1. intermetallic Hf2CoNi (No. 11): DFT (r2SCAN) mean bond length at the Ni site for 9-fold coordination 2.651 Å